PET-MAD-S 1.6 (machine-learned potential) predicts that Sc-site Zr (Zr_Sc) in ScTaCr4 (No. 216) (1 in every 4 substituted) has a substitution energy of -0.2 eV.
r2SCAN gives N-site Si (Si_N) (site 2 of 3) in YWN3 (No. 6) (1 in every 21 substituted) a substitution energy of 3.1 eV.